r²SCAN+rVV10 predicts that non-crystalline HfO2-Ta2O5-BaO (molar ratio 67.5:20.5:12) (remark: a learned potential made the glass; this method failed its lab check; its conductivities tend to be low) has an AF thermal conductivity at 600 K of 0.858 W/(m K). r²SCAN+rVV10 predicts that non-crystalline Si0.77B0.18H0.05 (2.435 g/cm3) (remark: a learned potential made the glass; this method failed its lab check; its conductivities tend to be low) has an AF thermal conductivity at 100 K of 0.434 W/(m K), an AF thermal conductivity at 150 K of 0.574 W/(m K), an AF thermal conductivity at 200 K of 0.654 W/(m K), an AF thermal conductivity at 250 K of 0.702 W/(m K), an AF thermal conductivity at 400 K of 0.766 W/(m K) and an AF thermal conductivity at 500 K of 0.783 W/(m K).